Calculated properties

Compound; Space group; Case; Method; Remark; Result
half-Heusler lithium zinc arsenide; F-43m, #216; neutral interstitial As (As_i), supercell of 48 atoms; r²SCAN+D4; -; "M_tot per cell 0.989 μ_B; largest single-site spin moment (m_max) 0.181 μ_B"
YTaN2; R-3m, #166; S incorporated on the N sublattice (SN), sublattice concentration 1/14; DFT-PBEsol; -; substitution energy 1.90 eV
Sr4PSe2; Cmcm; S substituting for P, 1 in 6; DFT-PBEsol; -; substitution energy -1.01 eV
TlZnCl3; Cc, #9; Te incorporated on the Cl sublattice (TeCl) (site 2 of 3), sublattice concentration 1/18; DFT-PBEsol; -; "M_tot per cell 1 μ_B; largest single-site spin moment (m_max) 0.404 μ_B"
HfPd4In3; I4/mmm, #139; (100) facet, 11.6 Å thick film; HISS; -; N(E) within ~0.2 eV of EF 0.342 states/eV per atom
Ti4CrAlC2; P-6m2, #187; (11-20) facet, 4.5 Å thick film; DFT-r2SCAN; doubtful: the cells may be in different spin or electronic states, so their differences needn't come from the stated change; surface energy per unit area 2.57 J/m^2
HfSHBr; -; Nb substituting for Hf in a sheet, 1 in 9; TASK; doubtful; work function 5.24 eV
CoPtNi3Al3; P4mm; -; DFT-PBEsol; -; "elastic modulus C33 224.1 GPa; elastic modulus C44 142.1 GPa; ν (Hill average) 0.337; vL (polycrystal) 5.733 km s⁻¹; vt (polycrystal) 2.843 km s⁻¹; Debye temperature from elastic wave velocities 417.2 K"